Nb2N3 in Immm, no spin / r2SCAN / energy of formation: -1.11 eV per atom
Pd6VTe2 in I4mm / r2SCAN / energy of formation: -0.33 eV per atom
Nb2HfO5 in P-1 / r2SCAN / energy of formation: -2.96 eV per atom
AlPt3O2 in P-3m1 / r2SCAN / energy of formation: -1.43 eV per atom
SrMg2O3 in P42/mnm / r2SCAN / energy of formation: -2.80 eV per atom
Cs23Ti12O35 in Cm / r²SCAN+U / energy of formation: -2.58 eV per atom
YCa2P in Pnma, NSP calculation / r2SCAN / energy of formation: -0.72 eV per atom
Si3O4 in C222 / r2SCAN / energy of formation: -2.38 eV per atom